First-principles data

| formula | system | theory | remark | orders of magnitude in uptake-rate ratio, oxidized Co over SiOCH, at 250 °C | orders of magnitude in uptake-rate ratio, oxidized Co over SiOCH, at 350 °C |
|---|---|---|---|---|---|
| wurtzite CoO(0001) with 5.7 bridging OH per nm² (a model of cobalt's native oxide) versus methylated amorphous SiO2 (a model of SiOCH), with 2.8 Si-CH3 and 1.4 OH per nm² | initial uptake of bis(ethylcyclopentadienyl)ruthenium after the inhibitor butanethiol (100 Pa; a layer with a one-molecule gap in each cell wherever it stays), P<sub>prec</sub> = 10 Pa | transition-state theory on HSE06-D3(BJ)//r2SCAN+rVV10 (no better than guessing on published processes) | r2SCAN+rVV10 missed its lab check on sticking probabilities; first steps on ideal surfaces, not a film's selectivity; one patch of a glass that a learned potential made; the slab may have a lower form; this approach missed its lab check on selectivity; uptake on SiOCH may be too high; uptake on oxidised Co may be too low | -13.9 | -12.4 |